Computed values

rev-vdW-DF2 run on CH₃NC(CH₃)NCH₂O on Cu(111) finished: minimum adsorbate–surface N–Cu distance = 1.95 Å, minimum adsorbate–surface O–Cu distance = 2.00 Å, length of the longest C-N bond within the adsorbed species = 1.46 Å, length of the C–C bond in the adsorbed state = 1.51 Å, d(C–O) in the adsorbate = 1.40 Å